First-principles data

Formula, System, Functional, Remark, Decadic logarithm of the molecular desorption rate constant in s⁻¹ at 250 °C, Decadic logarithm of the molecular desorption rate constant in s⁻¹ at 400 °C
amorphous SiO2 with 4.1 OH per 100 Å² of surface, "MoO2Cl2 adsorbed on a full inhibitor layer of ethanol (bound by EtOH + OH* → C2H5O* + H2O; 3.4 per nm²), lateral cell area: 1.45 nm²", transition-state theory on ωB97M-V//r²SCAN+rVV10, not checked against measurements; one patch of a glass that a learned potential made; the slab has a lower form; with estimated vibrations, 11.8, 12.8